DFT results

Crystal	Space group	Case	Functional	Remark	Result
orthorhombic W2CoIr	Pmma	(010) in-plane biaxial strain of -2.25%	r2SCAN meta-GGA	-	density of states within about 0.4 eV of the Fermi energy 0.715 states/eV per atom; energy relative to the unstrained structure 29.56 meV per atom; average in-plane stress (tensile positive) -15.07 GPa
tetragonal WMnPd4	P4/mmm	-	PET-OMat-S (machine-learned potential)	not the ground state	Hill shear modulus 59.40 GPa; E_Hill 152.3 GPa; C11 223.5 GPa; C12 19.07 GPa; C13 97.58 GPa; C33 176.2 GPa